Calculated properties

Within DFT (r2SCAN), V at the Σ11 (332)[1-10] symmetric tilt grain boundary in bcc Mo (one solute atom per 0.93 nm²) (remark: not checked against measurements) is found to have an E$_{seg}$^FS (substitutional site in bulk Mo → most stable site on either fracture surface, negative = bound) of -0.12 eV.